Q: What does RPBE//rev-vdW-DF2 give for HCO* on W(110) (remark: the same calculation in rev-vdW-DF2 missed its lab check)?
A: The E_form (ref. CH₄(g), H₂O(g), H₂(g)) is 0.75 eV.

Task: estimate the transition-state theory on rev-vdW-DF2//r²SCAN+rVV10 result for the reaction [C2H3O2]* + Hf(NEtMe)4 → NEtMe* + [C2H3O2]Hf(NEtMe)3* (Hf(NEtMe)4 = tetrakis(ethylmethylamido)hafnium) at a full inhibitor layer of acetic acid (bound by AcOH → C2H3O2* + ½ H2; 6.7 per nm²), less one molecule per cell, on bare Cu(111) slab (1.48 nm² supercell, gas pressure 10 Pa) (remark: not checked against measurements; an unconfirmed saddle; with estimated vibrations).
Answer: log10[k(250 °C)/s⁻¹] for the adsorbed precursor state reacting -4.4

Task: estimate the DFT (r2SCAN) result for a Ga atom (bonded to 4 O; 3.38 Å from the defect) at an O vacancy holding two H (charge 0; as two H on metals; the missing O was bonded to 1 Ga and 2 Zn; nearest metals Zn at 1.7 Å, Ga at 2.2 Å, Zn at 2.6 Å, Zn at 3.3 Å and Ga at 3.7 Å) in low-density a-InGaZnO₄ model with ρ = 5.53 g·cm⁻³ (remark: not checked against measurements; a learned potential made the glass; includes a lasting rearrangement of the glass; with the core hole its sign may differ).
Answer: initial-state Ga 1s core-level shift (CLS) from the mean Ga binding energy in the defect-free film -0.65 eV and Ga 1s binding energy shift in the initial-state approximation, relative to the same atom without the defect -0.29 eV

Task: estimate the r²SCAN + transition-state theory with r²SCAN vibrations result for Cu₃Al (#59) (0.2 at.% Cu excess, a < b) (remark: this method missed its lab check on diffusion in compounds; leaves out a mechanism that could be faster; a lower path may exist).
Answer: local Arrhenius slope at 300 °C, as an activation energy, of the net-transport (not tracer) diffusivity of Cu in the a direction 2.01 eV, log₁₀(D_a / cm² s⁻¹) for net Cu transport at 100 °C (non-tracer) -28.1, log₁₀(D_a / cm² s⁻¹) for net Cu transport at 300 °C (non-tracer) -18.6, log₁₀(D_a / cm² s⁻¹) for net Cu transport at 400 °C (non-tracer) -16.0, a-axis diffusion prefactor D_0 for net transport of copper, not tracer 0.1 cm²/s and a-axis diffusion activation volume of Cu for net transport, not tracer diffusion 0.86 atomic volumes

Task: estimate the rev-vdW-DF2 on r²SCAN+rVV10 geometries result for one Cl2 molecule in amorphous Si4O5N2 (at one cell's bottleneck, in a ring of 6 Si, 1 N and 5 O atoms, centred 1.95 Å from the nearest atom of the undisturbed glass, closest contact Cl to O 2.65 Å) (remark: not checked against measurements; a learned potential made the glass; for the intact gas, which may also react with the glass).
Answer: permeation energy barrier ΔE_perm (top of the easiest pathway through the glass, with the free gas as zero) 2.46 eV and diffusion activation energy E_D (maximum along the most favourable pathway through the glass, measured from the most stable site) 2.88 eV

Task: estimate the DLPNO-CCSD(T)/CBS//B3LYP-D4 plus ωB97M-V/SMD solvation result for Si-N bond breaking by 2 HF (aqueous, Si3N4 cluster model SiF₃-NHSiH₃) (associative reaction path, 1 M etchant as a preformed complex, 3 added explicit waters) (remark: this method missed its lab check; the change with temperature is unreliable; rough, as its top isn't a saddle; ωB97M-V's Si-N barriers are far below those from measured etch rates).
Answer: common logarithm of the transition-state theory (TST) rate per bond per second with 1 molar pre-associated etchant at 80 °C 5.6

Q: What does ωB97M-V//ωB97X-D3(BJ) give for the gas-phase reaction Hf(N(CH3)2)3Cp + C6H5OH → Hf(OC6H5)(N(CH3)2)3 + CpH (second reactant: a molecular model of a phenolic hydroxyl; surface modeled: an oxidised carbon mask, or a resist) (remark: not checked against measurements)?
A: The enthalpy of reaction at 298 K is 4.6 kJ/mol, the ΔG_r at 1 bar and 100 °C is -0.2 kJ/mol, the ΔG_r at 1 bar and 200 °C is 0.0 kJ/mol, the ΔG_r at 1 bar and 300 °C is 0.5 kJ/mol and the ΔG_r at 1 bar and 400 °C is 1.2 kJ/mol.

Task: estimate the r²SCAN+rVV10 result for the band of the Si-H stretch of SiH bonded to three Si (one mode per cell) at the reacting site after the step SiH4(g) → SiH3* + H* (at the two atoms of one dimer (bare Si and bare Si)) on clean, 2×1-reconstructed (001) face of silicon (slab model with a cell area of 2.4 nm²) (remark: not checked against measurements; this method's intensities are noisy on Si and Ge, and weak ones by twofold or more; the product may have lower forms).
Answer: out-of-plane IR intensity per cell 9.3 km/mol

Task: estimate the r²SCAN+rVV10 result for a single Mn adatom on H/Ru(0001) (θ_H = 1 ML in fcc hollows) (remark: this method missed its lab check on metal adatoms).
Answer: ΔE_ads from the free atom (negative = exothermic) -2.620 eV

Task: estimate the r²SCAN ΔSCF on HSE06 geometries result for an In atom (bonded to 6 O at 2.08 to 2.42 Å; 3.3 Å from the defect's centre; 4.4 Å into the amorphous InGaZnO4 from the interface) at a Ga vacancy with added 2 H (charge -1; 2.0 Å into the amorphous InGaZnO4 from the interface) in a stack of Al₂O₃ on InGaZnO₄ (both amorphous) (remark: atoms' shifts narrowly missed their lab check; one small model of the interface; includes a wider rearrangement of the stack; a lower structure may be missing).
Answer: In 3d BE shift vs. the same atom without the defect -0.36 eV

Q: What does DFT (PBEsol) give for rutile-type TiO₂ with 2 substitutional Al on the Ti sublattice and 1 vacancy on the O sublattice per 16-formula-unit cell (single-domain epitaxial (110) film at 0 K, biaxial strain of +2%, fixed cell, most stable of the arrangements tested, Cm phase, ideal rutile frame with a ≤ b) (remark: the same calculation in r2SCAN+rVV10 missed its lab check; the rutile cell can't hold a distortion that may lower it; for one orientation of the dopants; the cell is polar, so this may be a frozen ferroelectric's response; undoped rutile TiO2 comes out much too soft)?
A: The isotropic average of the static dielectric tensor is 225, the static dielectric constant ε_s normal to the film plane is 51.7, the total (electronic + ionic) dielectric constant along a is 265, the static relative permittivity along the b axis is 265 and the static dielectric tensor component ε_cc is 144.

Task: estimate the r²SCAN on r²SCAN+rVV10 geometries result for the reaction Hf-O + HCl → Hf-Cl + H-O of one molecule with one Hf-O bond in non-crystalline HfSiO₄ (at one 1.99 Å bond selected for a low transition-state energy, attacked Hf coordinated by 5 O, leaving O by 1 Si and 1 Hf, Hf–O–Si angle 109°) (remark: barely checked against measurements; a learned potential made the glass; probably about 0.2 eV too low, to judge by coupled cluster on molecules; the search is unsure in glasses with a metal; the attacked bond doesn't fully break).
Answer: ΔE‡ (relative to the separated gas molecule and glass) 0.01 eV and E_act with respect to the molecule's most favorable state next to the bond 0.20 eV

Task: estimate the RPBE on rescaled r²SCAN geometries result for an excess oxygen atom in a-Ta₂N (energetically most favourable site in one cell, with tantalum neighbours 1.99, 2.14 and 2.36 Å away, ZPVE omitted) (remark: not checked against measurements; a most stable site has a host atom moved to another place, and a lower one may have been missed; a learned potential made the glass).
Answer: absorption energy per atom at the most stable site relative to triplet-state O₂ gas -3.35 eV

Task: estimate the hybrid DFT (HSE06) result for interstitial C near the interfaces of SiO₂ on 4H-SiC(0001) and (000-1) (0.9 Å into the amorphous SiO2 from interface 1, the Si face, (0001), of 4H-SiC against SiO2, bonded to 1 C + 1 O + 1 Si at charge +2, bonded to 1 C + 2 Si at charge -2) (remark: one site in one model; the defect moves or rebonds away from this site).
Answer: net spin moment, q = 0 0.00 μB, closest-neighbor bond length of the C atom, to another C, charge state 0 1.231 angstrom and IAO partial charge on C (charge state 0) -0.35 e

Task: estimate the HSE06 on r²SCAN geometries result for SnO2 (P42/mnm) with Ti on 3.12% of the Sn sites (8.6×10²⁰ cm⁻³) (periodic array of neutral dopants, at the undoped r2SCAN lattice, no spin-orbit coupling) (remark: not checked against measurements).
Answer: doping-induced valence band edge shift (aligned at the host cores) 0.034 eV, VBM spectral weight 98 %, Ti-projected weight of the valence-band edge 0.0 %, ΔE_CBM (doped minus undoped, host cores aligned) 0.107 eV, unfolded spectral weight of the conduction band minimum 97 % and Ti character at the bottom of the conduction band 0.5 %

Task: estimate the optB88-vdW//rev-vdW-DF2 result for the reaction Rh(C2H4)(Cp)* → Rh(Cp)* + C2H4* on Si-terminated MnP-type RhSi(011) (axes b < a < c) (remark: this method puts whole depositions too far uphill).
Answer: Δ_rE for separately adsorbed species -0.72 eV